First-principles data

[HSE06 ΔSCF on r²SCAN geometries] HZO (HfZrO4) (space group Pc), W atom occupying a Hf lattice site adjacent to a Ga atom occupying a Hf lattice site, polar orthorhombic phase, Hf and Zr in alternate (001) planes, charge +1, atom: W with 7 O at 1.84 to 2.23 Å, part of the defect (remark: such values missed their lab check, which had only other elements): ΔE_B(W 4f) relative to W_Hf (q = +2) = -0.31 eV
[PBEsol ΔSCF on r²SCAN geometries] sandwich of m-phase HfO2(010) between tungsten (110) slabs (oxygen content raised by 5.6 atoms per nm²), W atom (bonded to 1 H at 1.87 Å and 10 W at 2.61 to 3.27 Å; bonded to the added H; in the electrode's outer plane) at H on O's site (1.8 Å into the monoclinic HfO2(010) from the electrode's outer plane) in a stack (remark: atoms' shifts narrowly missed their lab check; one small model of the interface; includes a wider rearrangement of the stack): change in the same atom's W 4f binding energy on introducing the defect = -0.44 eV, initial-state W 4f binding energy shift relative to the same atom in the defect-free structure = -0.44 eV, core-hole screening contribution to the W 4f shift with respect to the same atom in the absence of the defect = 0.00 eV
[HSE06 ΔSCF on r²SCAN geometries] bixbyite indium(III) oxide (space group Ia-3), W atom occupying an In lattice site adjacent to a Ga atom occupying an In lattice site, charge +3, on the In site with 6 O at 2.13 to 2.23 Å, atom: W with 6 O at 1.85 to 2.11 Å, part of the defect (remark: such values missed their lab check, which had only other elements): ΔE_B(W 4f) relative to W_In (q = +3) = -0.12 eV